First-principles data

amorphous In-Ga-Zn oxide (In:Ga:Zn = 3:2:1), Ga atom (bonded to 5 O; 2.59 Å from the defect) at interstitial H (charge -1; as a hydroxyl; nearest metals Ga at 2.5 Å, Ga at 2.6 Å, Ga at 2.6 Å, In at 2.8 Å and In at 2.8 Å); DFT (r2SCAN) (remark: such values missed their lab check; a learned potential made the glass; it may ionize in a larger cell; metals trap two of the electrons, and in HSE06 such forms are almost never as stable as charge +1; includes a lasting rearrangement of the glass); C_Q(⁷¹Ga): 21.3 MHz; η (EFG): 0.22
W/o-ZrO₂/W stack in short circuit ((001)-oriented Pca2_1 film, (110)-oriented metal), 8 cation planes thick, bcc W strained to fit the film, abrupt single-domain model, polarization counted from cubic fluorite, with 1/2 N added for each outermost cation at its top interface, polarized toward the top interface; r²SCAN+rVV10 (remark: the same calculation in HSE06 missed its lab check); electron Schottky barrier height with polarization pointing away from the interface: 1.54 eV; φBn at the interface where P points from the film into the electrode: 1.46 eV; hole injection barrier at the electrode from which the polarization points away: 2.89 eV; Schottky barrier for holes ΦBp (P toward the contact): 2.96 eV